DFT results

Calculations on a neutral He interstitial in MnRh2TeO8 [P2/m] (24-atom cell) with BEEF-vdW yield a DOS within ~0.4 eV of E_F of 0.373 states/eV per atom, an electron spin polarization in an energy window around E_F of -2.60 %, a net spin magnetization integrated over the cell of 5.307 Bohr magnetons and a largest local magnetic moment (spin contribution) of 2.469 Bohr magnetons.
With HISS, we obtain for a (110) slab of Heusler ScPd₂In (9.2 Å film) (remark: doubtful: it includes the strain energy of another functional's geometry) a surface energy γ of 1.27 J/m2.
Calculations on a nanosheet of Mg₂SeI₂ [R-3m] (2 layers) with HSE06+D3 yield an ionization potential of 6.75 eV.
Calculations on Zr₃O₂Se₃Te [Cm] with rev-vdW-DF2 yield a calculated bandgap of 0.00 eV.